First-principles data

## splitting of chemisorbed MoO2Br2 into adsorbed MoO2Br and a bromine adatom on Si-terminated Mo3Si(110)
harmonic transition-state theory on RPBE//rev-vdW-DF2 results
remark: it probably has a faster way to split
log10 of the forward rate constant in s⁻¹ at 200 °C: 10.5
log10 of the forward rate constant in s⁻¹ at 300 °C: 10.9
log10 of the forward rate constant in s⁻¹ at 400 °C: 11.3
log10 of the site-normalized backward rate constant in s⁻¹ at unit coverages, 300 °C: 7.9
log10 γ at 300 °C, γ = reaction probability per gas-surface collision: 0.0

## gas-phase dissociative ionization e⁻ + SnMe3(OCH2CF3) → SnMe3⁺ + OCH2CF3 + 2 e⁻
ωB97M-V//ωB97X-D3(BJ) results
remark: not checked against measurements
Eth (thermochemical, 0 K): 10.06 eV

## W at the Σ11 (113)[1-10] symmetric tilt grain boundary in fcc Rh, substituting on the most compressed Rh site, one solute atom per 0.84 nm²
r²SCAN results
remark: this method missed its lab check
dopant or impurity segregation energy, bulk Rh substitutional site as zero (negative if trapped): 0.03 eV

## tetragonal barium titanate (P4mm), Sn dopant on a Ba site (Sn_Ba)
DD-RSH-CAM results
remark: the perfect host is probably unstable at 0 K
emission FWHM at 300 K for hole capture in charge state 0: 0.66 eV

## amorphous HfO2 (6.7 F nm⁻²), ligand transfer F* + AlCl(CH3)2 → Cl* + AlF(CH3)2, which hands Cl to a top Hf atom (originally bonded to 5 F and 1 O), 1.19 nm² cell
rev-vdW-DF2//r2SCAN+rVV10 results
remark: r2SCAN+rVV10 missed its lab check on barriers; a higher saddle may lie on the way; a lower path may exist; one patch of a glass that a learned potential made; the barrier may be largely the molecule's release from another site; the surface is metastable, as it has a lower form
intrinsic activation energy (relative to the adsorbed reactant): 0.76 eV
ΔETS (relative to the separated reactants): -0.86 eV
barrier for the reverse step, starting from the adsorbed products: 0.71 eV
overall energy barrier, desorption included (largest energy rise from any state to any later state): 1.65 eV

## the gas-phase ion-pair formation e⁻ + SiEtF → SiF⁻ + C2H5⁺ + e⁻
B2GP-PLYP-D3(BJ)//ωB97X-D3(BJ) results
remark: not checked against measurements
Eth (thermochemical, 0 K): 10.26 eV

## bare Si(100) slab with p(2×2) dimer buckling, C atom (in C2H6B; bonded to 3 H and B; one of 2 alike) of reacted BMe3 (split into C2H6B (on Si) and CH3 (on Si)), coverage 0.85 per nm²
PBEsol ΔSCF on r2SCAN+rVV10 geometries results
remark: its lab check passed, but had no case like this; other products may be lower
C 1s BE (vs. E_vac of the adsorbate-free surface, one-point calibration to experiment): 289.20 eV

## Ce-substituted Pca2₁ Hf0.5Zr0.5O2, 6.25% of cation sites, clamped to the polar phase's (111) plane at +2% biaxial strain, in its own lowest orientation, one quasi-random Hf15Zr15Ce2O64 cell
HSE06 on r2SCAN+rVV10 geometries results
remark: not checked against measurements
film energy relative to the polar orthorhombic phase (Pca2_1) film: 0.0 meV per formula unit

## polar orthorhombic (Pca21) Hf0.5Zr0.5O2 with Yb on 6.25% of the cation sites and compensating vacancies on 1.56% of the O sites, stress-free, one quasi-random Hf15Zr15Yb2O63 cell, single domain, axis 1 the long one and 3 along the polarization as counted from fluorite
r2SCAN+rVV10 results
remark: not checked against measurements
stiffness matrix element C44: 87 GPa
stiffness matrix element C55: 84 GPa
stiffness matrix element C66: 120 GPa

## reaction Ru(EtCp)(dmpd)* → Ru(EtCp)* + dmpd* on Ru(0001) precovered with 5.0 H per nm², 1.59 nm² cell, dmpd: 2,4-dimethylpentadienyl
RPBE//rev-vdW-DF2 results
remark: the search may have missed a lower arrangement of the layer; any barrier to entering the layer is left out; DFT didn't follow the whole path
apparent activation energy relative to the gas-phase reactant: 1.79 eV

## Cu2O(100) with 5.6 bridging OH per nm² (a model of copper's native oxide) versus amorphous SiO2 with 4.1 OH per nm², initial uptake of MoCl5 after the inhibitor trimethoxy(propyl)silane (100 Pa; a layer with a one-molecule gap in each cell wherever it stays), precursor at 10 Pa
transition-state theory on optB88-vdW//r2SCAN+rVV10 (no better than guessing on published processes) results
remark: r2SCAN+rVV10 missed its lab check on sticking probabilities; first steps on ideal surfaces, not a film's selectivity; one patch of a glass that a learned potential made; the slab has a lower form; this approach missed its lab check on selectivity; uptake on SiO2 may be too low; uptake on oxidised Cu may be too high
log₁₀(r(oxidised Cu)/r(SiO2)), T = 250 °C: 2.3
log₁₀(r(oxidised Cu)/r(SiO2)), T = 400 °C: 2.9
log₁₀(r(oxidised Cu)/r(SiO2)), T = 550 °C: 1.0

## titanium trialuminide (TiAl3) (I4/mmm), Cu dopant on an Al site (Cu_Al), the lowest of the inequivalent sites
RPBE on r2SCAN geometries results
remark: not checked against measurements
heat of solution of copper (references: bulk Cu and bulk Al): 0.66 eV